Simulation summary

With transition-state theory on HSE06-D3(BJ)//r2SCAN+rVV10, we obtain for the reaction Mo(cht)(CO)3 → Mo(cht)(CO)2* + CO (Mo(cht)(CO)3 = tricarbonyl(cycloheptatriene)molybdenum) at a full inhibitor layer of acetic acid (bound by AcOH + OH* → C2H3O2* + H2O; 3.4 per nm²) on non-crystalline SiO<sub>2</sub> with 4.1 surface OH groups per square nanometer (10 Pa gas pressure, 1.45 nm² cell) (remark: not checked against measurements; a spectator ligand has slipped on or left its metal; a structure isn't fully relaxed; from a constrained structure, not a true saddle; one patch of a glass that a learned potential made; the separated products may be too high; the slab has a lower form; with estimated vibrations) a log10(net TOF / s⁻¹) at 150 °C, without competing reactions of -20.2, a log10(net TOF / s⁻¹) at 250 °C, without competing reactions of -16.5 and a log10(net TOF / s⁻¹) at 350 °C, without competing reactions of -14.1.